Ba5Ga5Sb (P-6m2)
functional: r2SCAN
real part ε$_1$ of the complex permittivity for 633 nm light: 1.1
Im(ε) at 633 nm: 19

WNiP$_8$ (P-31c, No. 163)
functional: r2SCAN
real part ε$_1$ of the complex permittivity for 633 nm light: 8.7
Im(ε) at 633 nm: 22

Sc4RhPdCu2 (R-3m)
functional: r2SCAN
real part ε$_1$ of the complex permittivity for 633 nm light: -3.4
Im(ε) at 633 nm: 6.4

Mg3In2Sn2 (C2/m)
functional: r2SCAN
real part ε$_1$ of the complex permittivity for 633 nm light: -4.2
Im(ε) at 633 nm: 39